Calculated properties

amorphous oxide of In and Zn in the atomic ratio 5:1, O atom (bonded to 4 In; 2.97 Å from the defect) at an O vacancy holding two H (charge 0; as two H on metals; the missing O was bonded to 3 In; nearest metals In at 1.8 Å, In at 2.2 Å, In at 2.3 Å, In at 3.1 Å and In at 3.3 Å) by DFT (r2SCAN) (remark: such values missed their lab check; a learned potential made the glass; includes a lasting rearrangement of the glass) → ¹⁷O quadrupolar coupling constant C_Q -3.03 MHz, electric field gradient asymmetry parameter 0.60
amorphous oxide of In and Zn in the atomic ratio 1:5, O atom (bonded to 1 In and 3 Zn; 3.47 Å from the defect) at two interstitial H from a split H2 (charge 0; as one H on metal and a hydroxyl; the metals nearest to either H are Zn at 1.7 Å, Zn at 1.7 Å, Zn at 2.3 Å, Zn at 2.4 Å and Zn at 2.6 Å) by DFT (r2SCAN) (remark: such values missed their lab check; a learned potential made the glass) → ¹⁷O quadrupolar coupling constant C_Q -2.73 MHz, electric field gradient asymmetry parameter 0.12
amorphous oxide of In and Ga in the atomic ratio 2:1, O atom (bonded to 3 In and 1 Ga; 3.59 Å from the defect) at an O vacancy (charge +2; the missing O was bonded to 4 In; nearest metals In at 2.2 Å, In at 2.3 Å, In at 2.3 Å, In at 2.5 Å and In at 3.6 Å) by LAK on r2SCAN geometries (remark: such values missed their lab check; a learned potential made the glass) → ¹⁷O quadrupolar coupling constant C_Q 1.63 MHz
amorphous indium gallium zinc oxide with an atomic ratio of In:Ga:Zn = 1:2:1, O atom (bonded to 2 In and 1 Ga; 3.29 Å from the defect) at interstitial H (charge -1; as H on metal; nearest metals Ga at 1.7 Å, In at 2.1 Å, Zn at 3.5 Å, Ga at 3.6 Å and Ga at 3.8 Å) by HSE06 on r2SCAN geometries (remark: such values missed their lab check; a learned potential made the glass; usually not the lowest form at this charge; includes a lasting rearrangement of the glass) → ¹⁷O quadrupolar coupling constant C_Q 5.31 MHz
amorphous indium gallium zinc oxide with an atomic ratio of In:Ga:Zn = 5:1:3, O atom (bonded to 2 In and 2 Zn; 3.92 Å from the defect) at interstitial H (charge -1; as H on metal; nearest metals Zn at 1.7 Å, In at 1.9 Å, Zn at 2.6 Å, In at 3.2 Å and In at 3.3 Å) by DFT (r2SCAN) (remark: such values missed their lab check; a learned potential made the glass; usually not the lowest form at this charge; includes a lasting rearrangement of the glass) → ¹⁷O quadrupolar coupling constant C_Q -2.14 MHz, electric field gradient asymmetry parameter 0.78
amorphous In-Ga-Zn oxide (In:Ga:Zn = 1:3:6), O atom (neighbours Ga at 1.78 Å (which has 4 O), Zn at 1.89 Å (4 O), Zn at 1.94 Å (4 O); H at 2.30 Å; 2.3 Å from the defect) at interstitial H (charge -1; as H on metal; nearest metals Zn at 1.6 Å, Zn at 1.8 Å, Zn at 2.6 Å, Ga at 2.9 Å and Ga at 3.4 Å) by HSE06 on r2SCAN geometries (remark: such values missed their lab check; a learned potential made the glass; usually not the lowest form at this charge; includes a lasting rearrangement of the glass) → ¹⁷O quadrupolar coupling constant C_Q 5.49 MHz, electric field gradient asymmetry parameter 0.43
amorphous indium gallium zinc oxide with an atomic ratio of In:Ga:Zn = 3:2:1, O atom (bonded to 3 In; 3.97 Å from the defect) at interstitial H (charge -1; as H on metal; nearest metals In at 1.9 Å, In at 2.2 Å, In at 2.7 Å, In at 2.8 Å and Ga at 2.9 Å) by LAK on r2SCAN geometries (remark: such values missed their lab check; a learned potential made the glass; usually not the lowest form at this charge) → ¹⁷O quadrupolar coupling constant C_Q 4.12 MHz
amorphous indium gallium zinc oxide with an atomic ratio of In:Ga:Zn = 1:4:1, O atom (bonded to 1 In and 3 Ga at 1.93 to 2.25 Å), sample 5, generated by quenching, no defect introduced by LAK on r2SCAN geometries (remark: such values missed their lab check; a learned potential made the glass) → ¹⁷O quadrupolar coupling constant C_Q 3.40 MHz
amorphous Ga-Zn oxide (Ga:Zn = 1:1), O atom (bonded to 1 Ga and 2 Zn; 3.54 Å from the defect) at interstitial H (charge -1; as H on metal; nearest metals Zn at 1.7 Å, Zn at 1.8 Å, Ga at 3.0 Å, Ga at 3.1 Å and Ga at 3.1 Å) by DFT (r2SCAN) (remark: such values missed their lab check; a learned potential made the glass; usually not the lowest form at this charge) → ¹⁷O quadrupolar coupling constant C_Q 5.60 MHz, electric field gradient asymmetry parameter 0.74
amorphous oxide of Ga and Zn in the atomic ratio 1:2, O atom (bonded to 1 Ga and 2 Zn; 3.36 Å from the defect) at an O vacancy holding one H (charge -1; as H on metal; the missing O was bonded to 2 Ga and 1 Zn; nearest metals Zn at 1.8 Å, Ga at 1.9 Å, Ga at 2.1 Å, Zn at 2.7 Å and Ga at 3.4 Å) by HSE06 on r2SCAN geometries (remark: such values missed their lab check; a learned potential made the glass; metals trap two of the electrons, and in HSE06 such forms are almost never as stable as charge +1) → ¹⁷O quadrupolar coupling constant C_Q 5.55 MHz
amorphous indium gallium zinc oxide with an atomic ratio of In:Ga:Zn = 5:1:6, O atom (bonded to 1 In and 3 Zn; 3.24 Å from the defect) at an O vacancy holding two H (charge 0; as two H on metals; the missing O was bonded to 1 In and 2 Zn; nearest metals Zn at 1.9 Å, In at 2.1 Å, Zn at 2.1 Å, Zn at 2.8 Å and Zn at 3.0 Å) by LAK on r2SCAN geometries (remark: such values missed their lab check; a learned potential made the glass; includes a lasting rearrangement of the glass; the sign means little, as η is near 1) → ¹⁷O quadrupolar coupling constant C_Q -1.31 MHz
In2O3 in the amorphous state, O atom (bonded to 4 In; 3.87 Å from the defect) at interstitial H (charge -1; as a hydroxyl; nearest metals In at 2.5 Å, In at 2.6 Å, In at 2.7 Å, In at 2.8 Å and In at 2.9 Å) by HSE06 on r2SCAN geometries (remark: such values missed their lab check; a learned potential made the glass; it may ionize in a larger cell; metals trap two of the electrons, and in HSE06 such forms are almost never as stable as charge +1; includes a lasting rearrangement of the glass) → ¹⁷O quadrupolar coupling constant C_Q 2.03 MHz
amorphous indium gallium zinc oxide with an atomic ratio of In:Ga:Zn = 1:3:2, O atom (of a hydroxyl; neighbours Ga at 1.88 Å (which has 5 O), In at 2.59 Å (6 O); H at 0.968 Å; 0.97 Å from the defect) at interstitial H (charge +1; as a hydroxyl; nearest metals Ga at 2.4 Å, Zn at 2.6 Å, In at 3.0 Å, Ga at 3.1 Å and Zn at 3.3 Å) by LAK on r2SCAN geometries (remark: such values missed their lab check; a learned potential made the glass; the sign means little, as η is near 1) → ¹⁷O quadrupolar coupling constant C_Q 7.08 MHz, electric field gradient asymmetry parameter 0.95
amorphous indium gallium zinc oxide with an atomic ratio of In:Ga:Zn = 1:1:2, O atom (of a hydroxyl; neighbours Ga at 1.90 Å (which has 4 O), In at 2.22 Å (6 O), In at 2.47 Å (6 O); H at 1.038 Å; 1.04 Å from the defect) at interstitial H (charge -1; as a hydroxyl; nearest metals Ga at 2.3 Å, Ga at 2.4 Å, In at 2.8 Å, In at 2.8 Å and Zn at 2.9 Å) by LAK on r2SCAN geometries (remark: such values missed their lab check; a learned potential made the glass; it may ionize in a larger cell; metals trap two of the electrons, and in HSE06 such forms are almost never as stable as charge +1; includes a lasting rearrangement of the glass) → ¹⁷O quadrupolar coupling constant C_Q 4.02 MHz, electric field gradient asymmetry parameter 0.39
amorphous oxide of In and Zn in the atomic ratio 2:1, O atom (bonded to 4 In; 3.16 Å from the defect) at an O vacancy with one H 3.7 Å away (charge -1; as H on metal; the missing O was bonded to 1 In and 2 Zn; the metals nearest to the vacant site are Zn at 1.7 Å, In at 1.8 Å, Zn at 1.8 Å, Zn at 3.0 Å and In at 3.4 Å) by HSE06 on r2SCAN geometries (remark: such values missed their lab check; a learned potential made the glass; it may ionize in a larger cell; metals trap two of the electrons, and in HSE06 such forms are almost never as stable as charge +1) → ¹⁷O quadrupolar coupling constant C_Q 2.53 MHz
amorphous indium gallium zinc oxide with an atomic ratio of In:Ga:Zn = 1:1:4, O atom (bonded to 1 In and 2 Zn; 3.64 Å from the defect) at an O vacancy with one H 3.6 Å away (charge -1; as H on metal; the missing O was bonded to 2 In and 2 Zn; the metals nearest to the vacant site are In at 1.8 Å, In at 2.1 Å, Zn at 2.3 Å, Zn at 2.4 Å and In at 3.5 Å) by LAK on r2SCAN geometries (remark: such values missed their lab check; a learned potential made the glass; it may ionize in a larger cell; metals trap two of the electrons, and in HSE06 such forms are almost never as stable as charge +1) → ¹⁷O quadrupolar coupling constant C_Q 4.04 MHz
amorphous oxide of In and Zn in the atomic ratio 1:1, O atom (bonded to 2 In and 2 Zn; to 2 In and 1 Zn without the defect; 2.71 Å from the defect) at interstitial H (charge -1; as H on metal; nearest metals In at 1.9 Å, Zn at 2.0 Å, In at 2.2 Å, In at 3.0 Å and In at 3.4 Å) by HSE06 on r2SCAN geometries (remark: such values missed their lab check; a learned potential made the glass; usually not the lowest form at this charge; includes a lasting rearrangement of the glass) → ¹⁷O quadrupolar coupling constant C_Q -3.13 MHz
amorphous In-Ga-Zn oxide (In:Ga:Zn = 2:3:1), O atom (bonded to 1 In and 2 Ga at 1.84 to 2.11 Å) (the higher in coupling of 2 such), defect-free, quenched sample 6 by r2SCAN with semicore states (remark: such values missed their lab check; a learned potential made the glass) → ¹⁷O quadrupolar coupling constant C_Q 4.30 MHz
amorphous oxide of In and Ga in the atomic ratio 1:5, O atom (bonded to 3 Ga; 2.27 Å from the defect) at an O vacancy with one H 2.9 Å away (charge -1; as H on metal; the missing O was bonded to 4 Ga; the metals nearest to the vacant site are Ga at 1.4 Å, Ga at 1.5 Å, Ga at 2.4 Å, Ga at 3.5 Å and Ga at 3.8 Å) by DFT (r2SCAN) (remark: such values missed their lab check; a learned potential made the glass; metals trap two of the electrons, and in HSE06 such forms are almost never as stable as charge +1) → ¹⁷O quadrupolar coupling constant C_Q 5.40 MHz, electric field gradient asymmetry parameter 0.61
amorphous indium gallium zinc oxide with an atomic ratio of In:Ga:Zn = 2:1:2, O atom (bonded to 3 In and 1 Ga; 3.51 Å from the defect) at an O vacancy holding one H (charge +1; as H on metal; the missing O was bonded to 1 In, 1 Ga and 1 Zn; nearest metals Ga at 1.7 Å, In at 2.3 Å, Zn at 2.4 Å, In at 3.3 Å and Zn at 3.3 Å) by DFT (r2SCAN) (remark: such values missed their lab check; a learned potential made the glass) → ¹⁷O quadrupolar coupling constant C_Q 2.66 MHz, electric field gradient asymmetry parameter 0.67
Ga2O3 in the amorphous state, O atom (bonded to 3 Ga; 2.28 Å from the defect) at interstitial H (charge -1; as H on metal; nearest metals Ga at 1.6 Å, Ga at 1.8 Å, Ga at 2.8 Å, Ga at 2.8 Å and Ga at 3.0 Å) by HSE06 on r2SCAN geometries (remark: such values missed their lab check; a learned potential made the glass; usually not the lowest form at this charge; includes a lasting rearrangement of the glass) → ¹⁷O quadrupolar coupling constant C_Q 4.08 MHz
amorphous indium gallium zinc oxide with an atomic ratio of In:Ga:Zn = 10:1:1, O atom (bonded to 3 In and 1 Zn; 3.56 Å from the defect) at an O vacancy with one H 2.6 Å away (charge -1; as H on metal; the missing O was bonded to 3 In; the metals nearest to the vacant site are In at 1.9 Å, In at 2.2 Å, In at 2.3 Å, In at 2.9 Å and Zn at 3.2 Å) by DFT (r2SCAN) (remark: such values missed their lab check; a learned potential made the glass; it may ionize in a larger cell; metals trap two of the electrons, and in HSE06 such forms are almost never as stable as charge +1) → ¹⁷O quadrupolar coupling constant C_Q 3.49 MHz, electric field gradient asymmetry parameter 0.23
amorphous oxide of In and Zn in the atomic ratio 1:2, O atom (bonded to 4 Zn; 3.31 Å from the defect) at an O vacancy (charge 0; the missing O was bonded to 5 Zn; nearest metals Zn at 1.7 Å, Zn at 1.8 Å, Zn at 2.0 Å, Zn at 2.1 Å and Zn at 2.5 Å) by LAK on r2SCAN geometries (remark: such values missed their lab check; a learned potential made the glass; it may ionize in a larger cell) → ¹⁷O quadrupolar coupling constant C_Q 2.39 MHz
amorphous oxide of In and Ga in the atomic ratio 1:1, O atom (bonded to 3 In and 1 Ga; 3.32 Å from the defect) at an O vacancy holding two H (charge +2; as one H on metal and a hydroxyl; the missing O was bonded to 2 In and 2 Ga; nearest metals Ga at 2.0 Å, In at 2.3 Å, Ga at 2.3 Å, In at 3.0 Å and In at 3.3 Å) by DFT (r2SCAN) (remark: such values missed their lab check; a learned potential made the glass) → ¹⁷O quadrupolar coupling constant C_Q 4.26 MHz, electric field gradient asymmetry parameter 0.56
amorphous oxide of Ga and Zn in the atomic ratio 5:1, O atom (bonded to 3 Ga; 2.53 Å from the defect) at interstitial H (charge -1; as a hydroxyl; nearest metals Ga at 2.3 Å, Ga at 2.4 Å, Ga at 2.6 Å, Ga at 2.7 Å and Zn at 3.1 Å) by LAK on r2SCAN geometries (remark: such values missed their lab check; a learned potential made the glass; metals trap two of the electrons) → ¹⁷O quadrupolar coupling constant C_Q 5.14 MHz
amorphous indium gallium zinc oxide with an atomic ratio of In:Ga:Zn = 2:1:3, O atom (bonded to 1 In and 2 Zn at 1.87 to 2.10 Å), sample 4, generated by quenching, no defect introduced by LAK on r2SCAN geometries (remark: such values missed their lab check; a learned potential made the glass) → ¹⁷O quadrupolar coupling constant C_Q 3.91 MHz
amorphous Ga-Zn oxide (Ga:Zn = 2:1), O atom (bonded to 1 Ga and 3 Zn; 3.29 Å from the defect) at interstitial H (charge +1; as a hydroxyl; nearest metals Zn at 2.4 Å, Ga at 2.4 Å, Ga at 2.5 Å, Zn at 2.6 Å and Ga at 2.7 Å) by HSE06 on r2SCAN geometries (remark: such values missed their lab check; a learned potential made the glass) → ¹⁷O quadrupolar coupling constant C_Q -1.57 MHz
amorphous oxide of In and Ga in the atomic ratio 3:1, O atom (neighbours Ga at 1.96 Å (which has 5 O), In at 2.22 Å (4 O), In at 2.25 Å (6 O), In at 2.27 Å (5 O); 2.55 Å from the defect) at an O vacancy holding one H (charge -1; as H on metal; the missing O was bonded to 3 In and 1 Ga; nearest metals In at 2.1 Å, In at 2.2 Å, Ga at 2.5 Å, In at 2.7 Å and In at 3.6 Å) by LAK on r2SCAN geometries (remark: such values missed their lab check; a learned potential made the glass; it may ionize in a larger cell; metals trap two of the electrons, and in HSE06 such forms are almost never as stable as charge +1) → ¹⁷O quadrupolar coupling constant C_Q -1.59 MHz, electric field gradient asymmetry parameter 0.72
amorphous oxide of In and Zn in the atomic ratio 1:3, O atom (bonded to 1 In and 3 Zn; 3.88 Å from the defect) at interstitial H (charge -1; as H on metal; nearest metals Zn at 1.6 Å, Zn at 1.7 Å, Zn at 2.8 Å, Zn at 3.1 Å and Zn at 3.2 Å) by DFT (r2SCAN) (remark: such values missed their lab check; a learned potential made the glass; usually not the lowest form at this charge; includes a lasting rearrangement of the glass) → ¹⁷O quadrupolar coupling constant C_Q 2.31 MHz, electric field gradient asymmetry parameter 0.05
low-density amorphous structure of InGaZnO4 at 5.53 grams per cubic centimetre, O atom (bonded to 2 Ga and 1 Zn; 2.80 Å from the defect) at two interstitial H from a split H2 (charge 0; as one H on metal and a hydroxyl; the metals nearest to either H are Zn at 1.6 Å, Ga at 2.4 Å, Zn at 2.5 Å, Ga at 2.6 Å and Zn at 2.7 Å) by HSE06 on r2SCAN geometries (remark: such values missed their lab check; a learned potential made the glass) → ¹⁷O quadrupolar coupling constant C_Q -5.12 MHz
amorphous In-Ga-Zn oxide (In:Ga:Zn = 2:1:1), O atom (bonded to 2 In and 2 Ga; 2.91 Å from the defect) at an O vacancy (charge +2; the missing O was bonded to 2 In and 1 Ga; nearest metals In at 2.0 Å, In at 2.3 Å, Ga at 2.5 Å, In at 3.1 Å and In at 3.4 Å) by HSE06 on r2SCAN geometries (remark: such values missed their lab check; a learned potential made the glass; includes a lasting rearrangement of the glass) → ¹⁷O quadrupolar coupling constant C_Q 3.44 MHz
amorphous In-Ga-Zn oxide (In:Ga:Zn = 3:1:1), O atom (bonded to 3 In; 3.32 Å from the defect) at interstitial H (charge -1; as a hydroxyl; nearest metals In at 2.3 Å, Zn at 2.3 Å, Zn at 2.6 Å, In at 2.7 Å and In at 2.8 Å) by HSE06 on r2SCAN geometries (remark: such values missed their lab check; a learned potential made the glass; it may ionize in a larger cell; metals trap two of the electrons, and in HSE06 such forms are almost never as stable as charge +1) → ¹⁷O quadrupolar coupling constant C_Q 5.18 MHz